transition-state theory on r²SCAN+rVV10 run on pristine Cu(111), reaction Et2S2 → C2H5S* + C2H5S* (Et2S2 = diethyl disulfide), supercell area 0.88 nm², p_gas = 10 Pa (remark: this method missed its lab check on sticking probabilities; crowded by its periodic images) finished: activation energy for reaction out of the adsorbed state from the Arrhenius equation at 250 °C = 0.11 eV, log10 of the prefactor of the reaction from the adsorbed state in s⁻¹ at 250 °C = 13.1, base-10 logarithm of the unimolecular rate constant from the adsorbed state in s⁻¹ at 250 °C = 12.0, lg(k_rev/s⁻¹), T = 250 °C = -3.0, log10 of the reactive sticking probability at 250 °C = 0.0
HSE06 ΔSCF on r²SCAN+rVV10 geometries run on hydroxylated monoclinic HfO2(-111), with 2.3 terminal OH and 2.3 bridging OH per nm², surface O atom (bonded to H and Hf, and to Hf of the adsorbate; donating an H bond to O; 0.3 Å above the adsorbate-free surface's top heavy atom) beside intact adsorbed HfCl4, coverage 0.76 per nm² (remark: its lab check passed, but had no case like this; partly dissociated, with a bond stretched by over 18%; at best metastable, as a reacted form is lower; a bond of the surface opens) finished: O 1s XPS binding energy referred to the vacuum level of the surface before adsorption and calibrated to a single measured peak = 536.39 eV, E_B(O 1s) − E_B(substrate O 1s) = 1.19 eV
RPBE//rev-vdW-DF2 run on SiIOC(CH3)(CHC(CH3)(O)) adsorbed on Ru/Si-terminated CsCl-type RuSi(110) (remark: the same calculation in rev-vdW-DF2 missed its lab check) finished: formation energy against CH₄(g), H₂O(g), SiH₄(g), HI(g) and H₂(g) = 5.39 eV
r²SCAN+rVV10 run on pristine Ru(0001), full inhibitor layer of CF3C2H4SH (bound by CF3C2H4SH → C3H4SF3* + ½ H2), 1.57 nm² surface unit cell, packing density 5.7 molecules/nm² finished: surface work function = 5.23 eV
rev-vdW-DF2 run on CNH₂(ads) → NH₂(ads) + C(ads) on Si-terminated CoSi₂(111) (remark: not checked against measurements; the surface itself rearranges) finished: reaction energy relative to isolated adsorbed species, without coadsorbate interactions = 0.35 eV
r²SCAN+rVV10 run on monoclinic (P21/c) Hf0.5Zr0.5O2 with Y on 6.25% of the cation sites and Ta on 6.25% of the cation sites, clamped to the polar phase's (001) plane at +2% biaxial strain, in its own lowest orientation, one quasi-random Hf14Zr14Y2Ta2O64 cell finished: cell volume per cation = 35.02 Å3, in-plane film stress, averaged over the two in-plane directions (tensile > 0) = 0.0 GPa
rev-vdW-DF2//r²SCAN+rVV10 run on β-Si3N4(0001) with 6.0 OH and 6.0 NH per nm², after replacing 0.7 OH per nm² by Cl, 1.50 nm² cell (remark: the starting surface has a lower form) finished: change in the vacuum level from the unmodified surface, with potentials aligned deep in the slab = -0.05 eV
r²SCAN + spin-orbit coupling + Boltzmann transport with a constant mean free path run on Y4PdGa12 (Im-3m), r2SCAN structure (remark: not checked against measurements) finished: Δρ_⊥/ρ_0 (orbital, averaged over three axes, Bλ = 100 T·nm) = 8.4 %, Δρ_⊥/ρ_0 (orbital, averaged over three axes, Bλ = 1000 T·nm) = 220 %, longitudinal orbital magnetoresistance Δρ/ρ at Bℓ = 100 T nm, averaged over three axes = 5.3 %, longitudinal orbital magnetoresistance Δρ/ρ at Bℓ = 1000 T nm, averaged over three axes = 44 %